Simulation summary

formula & space group & system & functional & work function Φ [eV] \\
\hline
HgGeS(001) slab & Pmmn & terminated by GeS over GeS & r2SCAN+rVV10 & 4.25 \\
C$_{45}$H$_{27}$EuO$_{6}$(010) slab & P1 & terminated by H (out of HC) over H, a half layer of C, a half layer of C, H, HC and C & r2SCAN+rVV10 & 4.23 \\
CuY$_{4}$Te$_{2}$Se(10-1) slab & P2/m & terminated by Y$_{2}$CuTe over Y & r2SCAN+rVV10 & 3.68 \\
Al$_{2}$CuMg(100) slab & Cmcm & terminated by Al2CuMg over Al2CuMg & r2SCAN meta-GGA & 4.37 \\
Al$_{4}$IrNiSc$_{2}$(102) slab & Amm2 & terminated by Sc over Al & r2SCAN meta-GGA & 3.87 \\
Ag$_{3}$Sb(010) slab & Pmmn & terminated by a half layer of AgSb over 2 Ag & r2SCAN meta-GGA & 4.58 \\
ZnNiCaSi$_{2}$(101) slab & I-4m2 & terminated by a half layer of Ca over Zn & r2SCAN meta-GGA & 2.60 \\
Sn$_{4}$Rh(10-10) slab & P3$_{1}$21 & terminated by a half layer of Sn over Sn & r2SCAN meta-GGA & 4.29 \\
B19 IrW(101) slab & - & terminated by W over Ir & r2SCAN meta-GGA & 4.60 \\
Mn$_{4}$Bi$_{3}$LaO$_{12}$(100) slab & Pm & terminated by 2 O over O & r2SCAN meta-GGA & 4.50 \\
Sc6Ga2O & Fm-3m & (111) surface, ending in half a plane of O over Sc3Ga & r2SCAN meta-GGA & 3.77 \\
Pd$_{3}$B(0001) slab & P6$_{3}$22 & terminated by B over 3 Pd & r2SCAN meta-GGA & 4.88 \\
CuSi$_{64}$(01-12) slab & R-3m & terminated by 16 Si over 16 Si and Cu & r2SCAN meta-GGA & 4.85 \\
Nb$_{5}$Sr$_{5}$O$_{17}$(110) slab & Pnnm & terminated by O (out of Sr$_{2}$O$_{2}$) over O (out of Nb$_{2}$O$_{4}$), SrO (out of SrO$_{2}$), O, Sr, Nb, 3 O, Nb (out of NbO) and Sr$_{2}$O$_{2}$ & r2SCAN meta-GGA & 3.27 \\
Al$_{3}$Mn$_{2}$(110) slab & P4$_{1}$32 & terminated by 2 Al over Al & r2SCAN meta-GGA & 4.14 \\
Fe7Co & C2/m & (001) surface, ending in Fe over Fe and Co & r2SCAN meta-GGA & 3.86 \\